DFT results

- Li₂CN₂ (lithium cyanamide) [I4/mmm]: DFT-LDA hole mass (harmonic mean over directions) 1.041 m_e
- Ba₃CdO₄ [Cmmm]: DFT-LDA (remark: doubtful) hole mass (harmonic mean over directions) 0.859 m_e
- Ba₂AuAs [R3̄m]: LDA (VWN) (remark: doubtful) hole mass (harmonic mean over directions) 0.776 m_e
- Ga₃AlSbAs₃ [Amm2]: r²SCAN hole mass (harmonic mean over directions) 0.129 m_e
- Sr₂SeI₂ [P3̄m1]: r2SCAN+D4 hole mass (harmonic mean over directions) 0.777 m_e
- CsKSbH [P3m1]: DFT-LDA hole mass (harmonic mean over directions) 1.122 m_e
- NaAsSe2 [R-3m]: DFT-LDA (remark: doubtful) hole mass (harmonic mean over directions) 0.543 m_e
- BaTiAsPS8 [P3]: GLLB-SC hole mass (harmonic mean over directions) 1.231 m_e
- Sc2SnSe4 [C2/m]: optB88-vdW (remark: doubtful: the gap is so narrow that the bands may be inverted) hole mass (harmonic mean over directions) 0.445 m_e
- Mg₃Zn₄Te₇ [R3m]: r2SCAN+D3(BJ) hole mass (harmonic mean over directions) 0.350 m_e
- Sc₂InAlN₄ [C2/m]: DFT-LDA hole mass (harmonic mean over directions) 0.636 m_e
- Cs₃ClBr₂ [P3̄m1]: DFT-LDA (remark: doubtful) hole mass (harmonic mean over directions) 1.786 m_e
- CsRb₂At₃ [P3̄m1]: AM05 hole mass (harmonic mean over directions) 1.067 m_e
- Ba5Bi2O2 [P4/mmm]: WC (remark: doubtful: the gap is so narrow that the bands may be inverted) hole mass (harmonic mean over directions) 0.149 m_e
- RbLiZnO₂ [P3m1]: GGA-PBEsol hole mass (harmonic mean over directions) 1.330 m_e, shear modulus (Hill average) 42.60 GPa, Young's modulus (Hill average) 107.1 GPa, elastic constant C11 128.7 GPa, elastic constant C12 46.26 GPa
- BiSO [I4/mmm]: GGA-PBEsol (remark: doubtful: the gap is so narrow that the bands may be inverted) hole mass (harmonic mean over directions) 0.258 m_e